Computed values

rock-salt rubidium iodide was studied in r²SCAN+rVV10, where its mean Bader charge (Rb) equals 0.82 e and its mean Bader charge (I) equals -0.82 e.